{"formula": "bare monoclinic HfO2(-111)", "case": "ordered monolayer of the phosphonic acid C18H39O3P (R-PO(OH)2 → RPO3H* + H*, R = octadecyl, H* on a surface anion), 2.29 molecules per nm², 1 per cell", "xc": "rev-vdW-DF2", "remark": "this kind of calculation missed its lab check; protons moved, so the layer isn't quite the equation's product", "monolayer thickness (from the uncoated surface's top atom to the molecules', not counting H) [Å]": 11.8}
{"formula": "Cu(111) (clean surface)", "case": "ordered monolayer of the phosphonic acid C8H19O3P (R-PO(OH)2 → RPO3H* + ½ H2, R = octyl), packing density 3.64 molecules/nm², 1 per supercell", "xc": "rev-vdW-DF2", "remark": "this kind of calculation missed its lab check", "monolayer thickness (from the uncoated surface's top atom to the molecules', not counting H) [Å]": 9.5}
{"formula": "bare α-Al2O3(0001)", "case": "ordered monolayer of the amine C18H39N (R-NH2 → RNH2*, R = octadecyl), 5.11 molecules per nm², 1 per cell", "xc": "rev-vdW-DF2", "remark": "this kind of calculation missed its lab check", "monolayer thickness (from the uncoated surface's top atom to the molecules', not counting H) [Å]": 21.9}
{"formula": "clean TiN(100) surface", "case": "ordered monolayer of the amine C8H19N (R-NH2 → RNH2*, R = octyl), packing density 4.48 molecules/nm², 2 per supercell", "xc": "rev-vdW-DF2", "remark": "this kind of calculation missed its lab check", "monolayer thickness (from the uncoated surface's top atom to the molecules', not counting H) [Å]": 10.6}
{"formula": "Mo(110) (clean surface)", "case": "ordered monolayer of the thiol C10H5F17S (R-SH → RS* + ½ H2, R = 1H,1H,2H,2H-perfluorodecyl), packing density 3.58 molecules/nm², 1 per supercell", "xc": "rev-vdW-DF2", "remark": "this kind of calculation missed its lab check", "monolayer thickness (from the uncoated surface's top atom to the molecules', not counting H) [Å]": 14.2}
{"formula": "W(110) (clean surface)", "case": "ordered monolayer of the phosphonic acid C12H24F3O3P (R-PO(OH)2 → RPO3H* + ½ H2, R = 12,12,12-trifluorododecyl), packing density 4.04 molecules/nm², 2 per supercell", "xc": "rev-vdW-DF2", "remark": "this kind of calculation missed its lab check", "monolayer thickness (from the uncoated surface's top atom to the molecules', not counting H) [Å]": 15.9}
{"formula": "bare Ru(0001)", "case": "ordered monolayer of the alcohol C18H38O (R-OH → RO* + ½ H2, R = octadecyl), 4.54 molecules per nm², 2 per cell", "xc": "rev-vdW-DF2", "remark": "this kind of calculation missed its lab check", "monolayer thickness (from the uncoated surface's top atom to the molecules', not counting H) [Å]": 19.5}
{"formula": "hydroxylated α-quartz SiO2(0001) (9.7 geminal silanols/nm²)", "case": "ordered monolayer of the aminosilane C16H34F3NSi (O-H* + R-SiMe2(NMe2) → O-SiMe2R* + HNMe2, R = 12,12,12-trifluorododecyl), packing density 1.95 molecules/nm², 2 per supercell", "xc": "rev-vdW-DF2", "remark": "this kind of calculation missed its lab check", "monolayer thickness (from the uncoated surface's top atom to the molecules', not counting H) [Å]": 9.6}